Simulation summary

According to ωB97X-D3(BJ), the gas-phase oxygen transfer CoCl2 + N2O → CoOCl2 + N2 has a Hirshfeld partial charge on the Co atom of the first reactant of 0.44 e, a R_N–O (reacting bond in reactant 2) of 1.18 Å, a N–O Mayer bond order in the second reactant (reacting bond) of 1.74 and a Hirshfeld stockholder charge on the N atom where the second reactant reacts of 0.22 e.